Computed values

crystal & space group & functional & result \\
\hline
tetragonal Nb$_{2}$SrNaO$_{6}$F & #119 & r²SCAN with spin–orbit coupling & spin splitting ΔE$_{VB}$ 0.00 meV; conduction-electron spin splitting 0.00 meV \\
tetragonal Zn$_{2}$Ni$_{9}$Ge & #123 & DFT (r2SCAN) & reflectance (λ = 450 nm) 62 %; reflectance (λ = 550 nm) 67 %; reflectance (λ = 633 nm) 67 %; reflectance (λ = 650 nm) 68 % \\
tetragonal SnPdBaSi$_{2}$ & #107 & DFT (r2SCAN) & average Bader charge of Ba 1.24 e; average Bader charge of Pd -0.89 e; average Bader charge of Sn -0.15 e; average Bader charge of Si -0.10 e \\
tetragonal Zn$_{4}$Ni$_{2}$Sc & #139 & DFT (r2SCAN) & ρλ product along the least favorable axis 16.5 ×10⁻¹⁶ Ω m² \\